Calculated properties

- monoclinic HfO2 (P21/c), As on Hf's site, charge +1: r²SCAN average Bader charge of 2 Hf atoms 3.4 Å from the defect center 2.65 e, Bader effective charge of an individual O atom at a distance of 3.5 Å from the defect center -1.29 e, average Bader charge of 2 Hf atoms 3.6 Å from the defect center 2.66 e, Bader effective charge of an individual O atom at a distance of 3.7 Å from the defect center -1.28 e, Bader effective charge of an individual Hf atom at a distance of 3.8 Å from the defect center 2.66 e